{"formula": "WNbMoAl", "sg": "P4mm, no. 99", "xc": "HSEsol", "density of electronic states g(E) within roughly 0.2 eV on either side of the Fermi level [states/eV per atom]": 0.548}
{"formula": "HfNi", "sg": "P4/nmm", "xc": "DFT-r2SCAN", "density of electronic states g(E) within roughly 0.2 eV on either side of the Fermi level [states/eV per atom]": 1.133, "⟨v_F⟩ [10⁵ m/s]": 2.055}
{"formula": "ZrIn2Ga", "sg": "I4/mmm, no. 139", "xc": "DFT-r2SCAN", "density of electronic states g(E) within roughly 0.2 eV on either side of the Fermi level [states/eV per atom]": 0.277, "⟨v_F⟩ [10⁵ m/s]": 7.925}
{"formula": "MgTiNi4", "sg": "F-43m, no. 216", "xc": "rMS-RPBEl", "density of electronic states g(E) within roughly 0.2 eV on either side of the Fermi level [states/eV per atom]": 0.716}
{"formula": "Zr2InSn", "sg": "P4/mmm, no. 123", "xc": "DFT-HSE06", "density of electronic states g(E) within roughly 0.2 eV on either side of the Fermi level [states/eV per atom]": 0.431, "⟨v_F⟩ [10⁵ m/s]": 5.997, "shear modulus (VRH average) [GPa]": 31.90, "modulus of elasticity (Hill average) [GPa]": 86.64, "elastic constant C11 [GPa]": 183.2, "elastic constant C12 [GPa]": 45.79}
{"formula": "WHfS4", "sg": "P-6m2, no. 187", "case": "on the lattice of WMoS4", "xc": "r²SCAN+D3(BJ)", "density of electronic states g(E) within roughly 0.2 eV on either side of the Fermi level [states/eV per atom]": 0.140}
{"formula": "hcp Ag", "sg": "P63/mmc, no. 194", "xc": "SCC-DFTB (tight binding)", "density of electronic states g(E) within roughly 0.2 eV on either side of the Fermi level [states/eV per atom]": 0.344, "⟨v_F⟩ [10⁵ m/s]": 11.48}
{"formula": "YSc3", "sg": "P63/mmc, no. 194", "xc": "DFT-PBEsol", "density of electronic states g(E) within roughly 0.2 eV on either side of the Fermi level [states/eV per atom]": 1.968}
{"formula": "Y5Mg", "sg": "P-6m2, no. 187", "xc": "optB86b-vdW", "density of electronic states g(E) within roughly 0.2 eV on either side of the Fermi level [states/eV per atom]": 1.789}
{"formula": "YAu2Si2", "sg": "I4/mmm, no. 139", "xc": "DFT (LDA)", "density of electronic states g(E) within roughly 0.2 eV on either side of the Fermi level [states/eV per atom]": 0.238}
{"formula": "AuAsSe", "sg": "Cm, no. 8", "xc": "r²SCAN+D3(BJ)", "density of electronic states g(E) within roughly 0.2 eV on either side of the Fermi level [states/eV per atom]": 0.294}
{"formula": "Ru2RhNiAl4", "sg": "Pmm2", "case": "-3% uniaxial strain along [100], other dimensions held", "xc": "DFT-r2SCAN", "remark": "doubtful: the average over energy may be far from the value at the Fermi level itself, and can even change the other way", "density of electronic states g(E) within roughly 0.2 eV on either side of the Fermi level [states/eV per atom]": 0.206}
{"formula": "Ni5Pb", "sg": "R32, no. 155", "case": "on the lattice of Pd5Pb", "xc": "DFT-HSE06", "remark": "doubtful: the cell isn't fully relaxed", "density of electronic states g(E) within roughly 0.2 eV on either side of the Fermi level [states/eV per atom]": 0.381, "DOS spin polarization near E_F [%]": -15.44, "maximum local spin moment [Bohr magnetons]": 1.010}
{"formula": "Mo2ReSSe5", "sg": "Cm, no. 8", "case": "-2.4% biaxial strain in the (001) plane, other dimensions held", "xc": "r²SCAN+D3(BJ)", "density of electronic states g(E) within roughly 0.2 eV on either side of the Fermi level [states/eV per atom]": 0.408, "avg. in-plane stress (+ = tension) [GPa]": -4.714}
{"formula": "CoPt3", "sg": "Pm-3m", "experimental value": "ordered moment 1.64 μB (L1_2 ordered, for Co, bulk, chemically ordered, polarized neutron scattering)", "xc": "HSE12s", "density of electronic states g(E) within roughly 0.2 eV on either side of the Fermi level [states/eV per atom]": 0.545, "DOS spin polarization near E_F [%]": -10.70, "maximum local spin moment [Bohr magnetons]": 2.653}
{"formula": "CaRhCu4", "sg": "F-43m, no. 216", "xc": "DFT-PBEsol", "density of electronic states g(E) within roughly 0.2 eV on either side of the Fermi level [states/eV per atom]": 0.402, "shear modulus (VRH average) [GPa]": 53.67, "modulus of elasticity (Hill average) [GPa]": 141.3, "elastic constant C11 [GPa]": 191.3, "elastic constant C12 [GPa]": 97.02, "elastic constant C44 [GPa]": 58.52}
{"formula": "NbW", "sg": "Cmmm, no. 65", "case": "at 2.5 GPa", "xc": "DFT-r2SCAN", "density of electronic states g(E) within roughly 0.2 eV on either side of the Fermi level [states/eV per atom]": 0.640, "⟨v_F⟩ [10⁵ m/s]": 7.343, "direction-averaged ω_p [eV]": 8.146, "directionally averaged resistivity–mean free path product [10⁻¹⁶ Ω m²]": 6.785}
{"formula": "V2MoRu", "sg": "Fm-3m, no. 225", "xc": "WC", "density of electronic states g(E) within roughly 0.2 eV on either side of the Fermi level [states/eV per atom]": 0.529}
{"formula": "TaMoAuPt", "sg": "Pmmm", "xc": "DFT-PBEsol", "density of electronic states g(E) within roughly 0.2 eV on either side of the Fermi level [states/eV per atom]": 0.920, "⟨v_F⟩ [10⁵ m/s]": 3.402, "shear modulus (VRH average) [GPa]": 107.9, "modulus of elasticity (Hill average) [GPa]": 284.0, "ν (Hill average)": 0.316, "polycrystalline longitudinal elastic wave velocity v_l [km/s]": 4.781}
{"formula": "Li3MoSe3F3", "sg": "R3, no. 146", "xc": "revTPSS", "density of electronic states g(E) within roughly 0.2 eV on either side of the Fermi level [states/eV per atom]": 0.037}
{"formula": "tetragonal SrCuO2", "case": "+1.5% uniaxial strain along [100]", "xc": "DFT-HSE06", "density of electronic states g(E) within roughly 0.2 eV on either side of the Fermi level [states/eV per atom]": 0.141, "E(ε) − E(0) [meV/atom]": 1.554, "stress along the uniaxial loading direction (positive for tension) [GPa]": 2.470}
{"formula": "CrB-type MoB", "xc": "WC", "density of electronic states g(E) within roughly 0.2 eV on either side of the Fermi level [states/eV per atom]": 0.455, "⟨v_F⟩ [10⁵ m/s]": 5.798}
{"formula": "HfZnAl2", "sg": "I4/mmm, no. 139", "case": "on the lattice of TaZnAl2", "xc": "BEEF-vdW", "density of electronic states g(E) within roughly 0.2 eV on either side of the Fermi level [states/eV per atom]": 0.644, "⟨v_F⟩ [10⁵ m/s]": 4.810, "direction-averaged ω_p [eV]": 5.500, "ω_p (basal plane) [eV]": 5.451, "intraband plasma energy for polarisation parallel to the c axis [eV]": 5.597, "directionally averaged resistivity–mean free path product [10⁻¹⁶ Ω m²]": 9.527}
{"formula": "CdGaBiSe", "sg": "R3m", "xc": "MS2", "density of electronic states g(E) within roughly 0.2 eV on either side of the Fermi level [states/eV per atom]": 0.030}
{"formula": "BaMnSb", "sg": "P4/nmm, no. 129", "xc": "DFT (LDA)", "remark": "not the ground state", "density of electronic states g(E) within roughly 0.2 eV on either side of the Fermi level [states/eV per atom]": 0.906, "DOS spin polarization near E_F [%]": -70.37, "maximum local spin moment [Bohr magnetons]": 3.490}
{"formula": "ordered BaGa0.5Al0.5", "sg": "R3m, no. 160", "case": "+3% biaxial strain in the (0001) plane", "xc": "mBEEF", "density of electronic states g(E) within roughly 0.2 eV on either side of the Fermi level [states/eV per atom]": 0.481, "avg. in-plane stress (+ = tension) [GPa]": 1.697}
{"formula": "Sc3IrGa2AlGe2", "sg": "Amm2", "xc": "DFT-r2SCAN", "density of electronic states g(E) within roughly 0.2 eV on either side of the Fermi level [states/eV per atom]": 0.266}
{"formula": "Ta2CuAl", "sg": "I4/mmm, no. 139", "xc": "LDA (VWN)", "density of electronic states g(E) within roughly 0.2 eV on either side of the Fermi level [states/eV per atom]": 0.469, "⟨v_F⟩ [10⁵ m/s]": 5.186}
{"formula": "AgCuAl", "sg": "P-3m1", "xc": "HSE12", "density of electronic states g(E) within roughly 0.2 eV on either side of the Fermi level [states/eV per atom]": 0.159}
{"formula": "Ga2TeSe", "sg": "R-3m", "case": "+4.5% shear strain between [11-20] and [1-100]", "xc": "optB86b-vdW", "density of electronic states g(E) within roughly 0.2 eV on either side of the Fermi level [states/eV per atom]": 0.401, "⟨v_F⟩ [10⁵ m/s]": 9.312}
{"formula": "ZrMoSe3Te", "sg": "P3m1, no. 156", "case": "+4.5% shear strain between [1-100] and [0001]", "xc": "BEEF-vdW", "density of electronic states g(E) within roughly 0.2 eV on either side of the Fermi level [states/eV per atom]": 0.338, "E(ε) − E(0) [meV/atom]": 0.591, "shearing stress [GPa]": 0.167}
{"formula": "Ba2CoAgC", "sg": "P4/mmm, no. 123", "case": "at 3 GPa", "xc": "DFT-PBEsol", "density of electronic states g(E) within roughly 0.2 eV on either side of the Fermi level [states/eV per atom]": 0.569}